The recoil ejection of AlCl2 from the surface of clean Al(100) + 18.9 Cl/nm² (AlCl2 launched as a whole along the outward normal, its Al having 2 bonds to surface Cl and lying 1.30 Å below the outermost atom, 1.27 nm² surface cell, T = 0 K) was studied in r2SCAN+rVV10 on r2SCAN geometries (remark: the same calculation in r2SCAN missed its lab check on differences between elements' cohesive energies), where its neutral AlCl2 removal energy at frozen geometry equals 2.78 eV. Within r²SCAN, the recoil ejection of Hf from the surface of hydroxylated m-HfO2(-111) (terminal OH 2.3 nm⁻², bridging OH 2.3 nm⁻²) (Hf atom 2.28 Å below the topmost atom, with 6 Hf-O bonds to the surface, recoil along the outward surface normal, 1.31 nm² cell, 0 K) (remark: not checked against measurements) is found to have a neutral Hf removal energy at frozen geometry of 24.60 eV. Within r2SCAN+rVV10 on r2SCAN geometries, the recoil ejection of Cl from the surface of rearranged form of amorphous SiO2 with free OH, then modified (added HCl: 0.7 per nm²) (kick along the outward normal to the Cl atom, which has 1 Cl-Si bond to the surface and lies 0.33 Å below the highest atom, 1.45 nm² cell at 0 K) (remark: not checked against measurements; a learned potential made the glass) is found to have a neutral Cl removal energy at frozen geometry of 5.12 eV.